r²SCAN+U predicts that ErVO3 (space group Pnma) has a V local moment (4f moments not included) of 1.52 μ_B.